Simulation summary

SrCaSi(110) surface (No. 216), slab thickness = 10.4 Å / MS-PBEl / ionization potential 3.0 eV